Computed values

According to PET-OMat-S (machine-learned potential), AlAsGaN (Pmc2_1) has an E_f of -0.45 eV atom⁻¹.

According to optB88-vdW, Cd2SnGeP4 (I-4) has a computed E_g (direct) of 0.317 eV.